Simulation summary

compound & space group & system & method & remark & result \\
\hline
monoclinic C₁₀H₁₀F₆ClN₂P & #12 & [100]–[010] shear strain: +3% & r2SCAN+D3(BJ) & doubtful & direction-averaged hole mass mh (harmonic mean) 6.640 m_0 \\
CdPb5S2Se4 & P1 & - & DFT-LDA & doubtful & direction-averaged hole mass mh (harmonic mean) 0.222 m_0 \\
triclinic C₆H₁₀Cl₄N₄Sn & #2 & - & optB88-vdW & - & direction-averaged hole mass mh (harmonic mean) 1.462 m_0 \\
orthorhombic SnCdTlKSe₄ & #23 & - & r2SCAN meta-GGA & - & direction-averaged hole mass mh (harmonic mean) 1.232 m_0; Voigt–Reuss–Hill shear modulus 13.75 GPa; Young's modulus (Voigt–Reuss–Hill average) 34.95 GPa; Poisson's ratio from the Hill-averaged bulk and shear moduli 0.271; polycrystalline longitudinal sound velocity 2.770 km s⁻¹ \\
MgSnO3 & P4mm & - & LDA+U & doubtful & direction-averaged hole mass mh (harmonic mean) 2.215 m_0 \\
MgCdHgTe3 & C2221 & - & DFT (PBEsol) & - & direction-averaged hole mass mh (harmonic mean) 0.161 m_0; Voigt–Reuss–Hill shear modulus 13.09 GPa; Young's modulus (Voigt–Reuss–Hill average) 35.37 GPa; Poisson's ratio from the Hill-averaged bulk and shear moduli 0.351; polycrystalline longitudinal sound velocity 3.125 km s⁻¹ \\
tetragonal VNa₂CsO₄ & #121 & - & r2SCAN meta-GGA & doubtful & direction-averaged hole mass mh (harmonic mean) 2.195 m_0 \\
trigonal Ag₂CaS₂ & #164 & - & DFT-LDA & - & direction-averaged hole mass mh (harmonic mean) 0.318 m_0; median energy of optical transitions 4.552 eV \\